{"formula": "I", "sg": "P2/c", "case": "neutral H interstitial, 32-atom cell", "xc": "rVV10", "net spin moment of the cell [μB]": 1, "largest spin moment on one atom [μB]": 0.203}
{"formula": "TiP4", "sg": "#15", "xc": "hybrid DFT (HSE06)", "calculated band gap [eV]": 0.0}
{"formula": "Sc4Ru3Si", "sg": "#123", "xc": "DFT (PBEsol)", "remark": "without LO-TO splitting", "highest zone-center phonon [cm-1]": 333}
{"formula": "Sr2MgRhO6", "sg": "#148", "xc": "DFT (r2SCAN)", "remark": "not the ground state", "lattice constant a [Å]": 5.582, "lattice constant c [Å]": 13.52}
{"formula": "Ta4AlC3", "sg": "#194", "xc": "TM", "density of states within about 0.4 eV of the Fermi level [states/eV per atom]": 0.311}
{"formula": "Sb2SeTe2", "case": "neutral Sb-site vacancy (V_{Sb}) (next to 2 Se and 4 Te) in a sheet, cell size N_atoms = 20", "xc": "DFT (LDA)", "remark": "doubtful", "work function [eV]": 5.1}
{"formula": "Sr2ZnPAs", "case": "(100) film, about 14 Å thick (on the ordered crystal's own axes), with Bi for the outermost P", "xc": "hybrid DFT (HSE06)", "calculated band gap [eV]": 0.0}
{"formula": "lithium cadmium borate (LiCdBO3)", "sg": "#174", "case": "substitutional Sb impurity at the Cd site (Sb_{Cd}), 1 out of 6", "xc": "hybrid DFT (HSE06)", "substitution energy [eV]": 3.2}